First-principles data

K$_2$CdCl$_2$Br$_2$ (I4/mmm, #139) by PET-OMat-S+D3(BJ) (machine-learned potential) => shear modulus (Hill average) 6.71 GPa, Young's modulus (Hill average) 18.25 GPa, elastic constant C11 42.63 GPa, elastic constant C12 9.59 GPa, elastic constant C13 13.35 GPa, elastic constant C33 36.07 GPa